DFT results

We ran transition-state theory on rev-vdW-DF2//r2SCAN+rVV10 (no better than guessing on published processes) on the initial uptake of tricarbonyl(trimethylenemethane)ruthenium after the inhibitor acetic acid (100 Pa; a layer with a one-molecule gap in each cell wherever it stays, which leaves SiOCH with none) on bare Ru(0001) versus methylated amorphous SiO2 (a model of SiOCH), with 2.8 Si-CH3 and 1.4 OH per nm² (precursor at 10 Pa) (remark: this method missed its lab check on sticking probabilities; first steps on ideal surfaces, not a film's selectivity; one patch of a glass that a learned potential made; the slab may have a lower form; this approach missed its lab check on selectivity; uptake on Ru(0001) is rough; uptake on SiOCH may be too low) and found that its log10 of the Ru(0001)/SiOCH uptake rate ratio at 150 °C is -15.2.